Calculated properties

Formula	Space group	Functional	Volume [Å³ per atom]
Y2Fe3Al9	C2/c	r²SCAN	16.2